Computed values

crystal	case	theory	remark	result
amorphous SiOCN with 11 at.% H (Si$_{40}$O$_{40}$N$_{18}$C$_{10}$H$_{14}$ model)	reaction Si-C + HCl → Si-Cl + H-C of one molecule with one Si-C bond, Si–C 2.02 Å, one bond taken as typical, target Si linked to 2 O and 2 C, outgoing C linked to 4 Si at 100°/110°/122° to the bond	r2SCAN+rVV10	the glass is a bond-switching model	ΔZPE of the pre-reaction complex (vs. free molecule + bare glass) 0.05 eV
fluorinated silicate glass (SiOF) containing 7 at.% F (Si$_{36}$F$_8$O$_{68}$ cell)	reaction Si-O + H2S → Si-SH + H-O of one molecule with one Si-O bond, attack on Si bonded to 4 O, cleaving one 1.63 Å bond to O that bridges 2 Si at 128°, site chosen for low product energy	r2SCAN+rVV10	the glass is a bond-switching model	ΔZPE of the pre-reaction complex (vs. free molecule + bare glass) 0.09 eV; reaction-energy zero-point correction ΔZPE (free gas and pristine glass as reference) 0.13 eV
non-crystalline Al$_3$O$_3$N	reaction Al-N + H2 → Al-H + H-N of one molecule with one Al-N bond, Al–N 1.97 Å, one bond taken as typical, target Al linked to 3 O and 2 N, outgoing N linked to 4 Al at 88°/98°/124° to the bond	r2SCAN+rVV10	a learned potential made the glass; other bonds change too	ΔZPE of the pre-reaction complex (vs. free molecule + bare glass) 0.20 eV; ΔZPE‡ relative to the separated gas molecule and glass host 0.11 eV; reaction-energy zero-point correction ΔZPE (free gas and pristine glass as reference) 0.26 eV
non-crystalline Ga$_2$O$_3$	reaction Ga-O + HF → Ga-F + H-O of one molecule with one Ga-O bond, local geometry of one site selected for a low transition state: Ga–O 1.79 Å, Ga–O–Ga 103°, 4 O nearest neighbours at the attacked Ga, 2 Ga at the leaving O	r2SCAN+rVV10	a learned potential made the glass	ΔZPE of the pre-reaction complex (vs. free molecule + bare glass) 0.07 eV